DFT results

gas-phase dissociative electron attachment e⁻ + EtCOMe → CH3CH2CO + CH3⁻, parent molecule: 2-butanone / PBE0-D3(BJ)//ωB97X-D3(BJ) (remark: not checked against measurements) / thermochemical onset at 0 K: 3.60 eV